First-principles data

4H-SiC [P6₃mc], W interstitial defect, 4H polytype, charge +1, spin 1/2, about C3v symmetry, nucleus: W with 6 C at 2.19 to 2.31 Å and 6 Si at 2.21 to 2.55 Å, part of the defect and with the most spin by PBEsol on HSE06 geometries (remark: transition-metal guests' couplings missed their lab check; much of the isotropic part may be the PAW potential's error; the PAW potential made test molecules' isotropic parts too large; the orbital term is left out, and may be large; the isotropic part lacks core polarization) → A_iso(¹⁸³W) -56.8 MHz